Q: What does r²SCAN give for the (100) facet of tetragonal Pt2Si2Zr (P4/nmm) (5.8 Å thin film)?
A: The density of electronic states g(E) within roughly 0.2 eV on either side of the Fermi level is 0.554 states/eV per atom.

Task: estimate the DFT-LDA result for the (010) facet of orthorhombic Al2Ba3GeSi (Imm2) (12.5 Å thin film).
Answer: density of electronic states g(E) within roughly 0.2 eV on either side of the Fermi level 0.590 states/eV per atom

Task: estimate the vdW-DF2 result for the (100) facet of tetragonal InNp2Pt2 (P4/mbm) (3.8 Å thin film) (remark: not the ground state).
Answer: density of electronic states g(E) within roughly 0.2 eV on either side of the Fermi level 1.302 states/eV per atom, near-EF spin polarization 52.37 % and largest on-site spin moment 3.940 Bohr magnetons

Q: What does GGA-PBEsol give for the (110) surface of Fe5PtPd3Ni (P4mm) (7.5 Å film)?
A: The density of electronic states g(E) within roughly 0.2 eV on either side of the Fermi level is 0.955 states/eV per atom, the near-EF spin polarization is -64.84 % and the largest on-site spin moment is 3.170 Bohr magnetons.

Q: What does BEEF-vdW give for the (110) facet of cubic MgSc2Zn (Fm-3m) (9.7 Å thin film)?
A: The density of electronic states g(E) within roughly 0.2 eV on either side of the Fermi level is 1.160 states/eV per atom.

Task: estimate the DFT-LDA result for the (010) facet of orthorhombic BMn2 (Fddd) (3.5 Å thin film).
Answer: density of electronic states g(E) within roughly 0.2 eV on either side of the Fermi level 1.067 states/eV per atom, near-EF spin polarization 25.10 % and largest on-site spin moment 3.019 Bohr magnetons

Task: estimate the r2SCAN+SOC result for the (100) facet of tetragonal Pt3Rh (I4/mmm) (7.8 Å thin film).
Answer: density of electronic states g(E) within roughly 0.2 eV on either side of the Fermi level 1.486 states/eV per atom

Q: What does TASK give for TiPt2Ga (P63/mmc)?
A: The density of electronic states g(E) within roughly 0.2 eV on either side of the Fermi level is 0.453 states/eV per atom.

Q: What does rev-vdW-DF2 give for the (100) surface of CaPt2GeSi (P4/nmm) (6.4 Å film)?
A: The density of electronic states g(E) within roughly 0.2 eV on either side of the Fermi level is 0.571 states/eV per atom.

Q: What does r²SCAN give for the (110) facet of tetragonal SnTaTi2 (P4/mmm) (4.8 Å thin film)?
A: The density of electronic states g(E) within roughly 0.2 eV on either side of the Fermi level is 1.387 states/eV per atom.

Task: estimate the HSE result for the (110) surface of Y2AuAg3 (P4mm) (7.8 Å film).
Answer: density of electronic states g(E) within roughly 0.2 eV on either side of the Fermi level 0.563 states/eV per atom

Q: What does r²SCAN give for the (10-10) facet of hexagonal CaCuIn (P-62m) (19.1 Å thin film) (remark: doubtful)?
A: The density of electronic states g(E) within roughly 0.2 eV on either side of the Fermi level is 0.513 states/eV per atom.

Q: What does DFT-LDA give for tetragonal Ge2Nb3 (P4/mbm)?
A: The density of electronic states g(E) within roughly 0.2 eV on either side of the Fermi level is 0.634 states/eV per atom.

Q: What does SOGGA give for the (100) facet of tetragonal Mg2ScZn (I4/mmm) (4.5 Å thin film)?
A: The density of electronic states g(E) within roughly 0.2 eV on either side of the Fermi level is 0.675 states/eV per atom.

Q: What does HSE give for the (001) facet of orthorhombic Cu5Pt6Sb (Immm) (11.9 Å thin film)?
A: The density of electronic states g(E) within roughly 0.2 eV on either side of the Fermi level is 0.288 states/eV per atom.

Q: What does HSE give for the (001) surface of Au2Cu (I4/mmm) (11.0 Å film)?
A: The density of electronic states g(E) within roughly 0.2 eV on either side of the Fermi level is 0.264 states/eV per atom.